Calculated properties

zinc-blende indium phosphide (#216), P_In-V_In complex, charge 0, spin 1/2, about Cs symmetry, nucleus: P with 3 In at 2.55 to 2.56 Å, with the most spin / r2SCAN on HSE06 geometries (remark: a lower, rearranged state exists; the isotropic part lacks core polarization) / isotropic ³¹P hyperfine coupling a: 375 MHz / axial ³¹P hyperfine coupling b (A∥ = a + 2b): 224 MHz
3C-gallium phosphide, Pt_Ga center, charge -2, spin 1/2, about Cs symmetry, nucleus: P with 3 Ga at 2.31 to 2.32 Å and 1 Pt at 2.33 Å, 2.33 Å from the atom with the most spin / DD-PBE0 on HSE06 geometries (remark: the isotropic part lacks core polarization) / isotropic ³¹P hyperfine coupling a: -13.7 MHz / axial ³¹P hyperfine coupling b (A∥ = a + 2b): 5.09 MHz